Calculated properties

r2SCAN with spin–orbit coupling gives K5AuP2 (#194) (remark: The undoped crystal's own electrons and holes change the coefficient by 10 μV/K or more up to 10¹⁸ per cm³ at 600 K and up to 10¹⁹ at 900 K, and the second set's often at heavier doping and lower temperature too. Those values, of which some even have their sign reversed, hang on the gap, and on giving electrons and holes the same relaxation time. r2SCAN usually makes a gap too narrow. HSE06 gives these bands a gap of 1.23 eV) an undoped electrical conductivity over relaxation time at 600 K of 0.0024 ×10¹⁸ per Ω m s and an undoped electrical conductivity over relaxation time at 900 K of 0.069 ×10¹⁸ per Ω m s.
HSE06 with spin–orbit coupling gives AgZnGaSe3 (#8) an undoped electrical conductivity over relaxation time at 900 K of 0.0064 ×10¹⁸ per Ω m s.